Calculated properties

According to DFT (PBEsol), the Si surface vacancy on C11b MoSi₂(103) with Mo/Si termination (ideal cut) (remark: the same calculation in r2SCAN missed its lab check on pure metals' adatoms; this ideal face wouldn't be stable in equilibrium; may not be converged with the cell's size) has a Q∥ (E_f + Em) for diffusion parallel to [010], stoichiometric crystal at 300 °C of 2.50 eV and an activation energy for diffusion perpendicular to [010] (formation + migration), stoichiometric crystal at 300 °C of 3.36 eV.